Computed values

orthorhombic Nb₂WMo [Cmm2], +0.8% axial strain in the [100] direction / DFT-PBE / density of states within about 0.2 eV of the Fermi level 0.655 states/eV per atom / mean Fermi velocity 6.066 10⁵ m/s / energy relative to the unstrained cell 0.721 meV/atom / uniaxial stress, positive in tension 2.236 GPa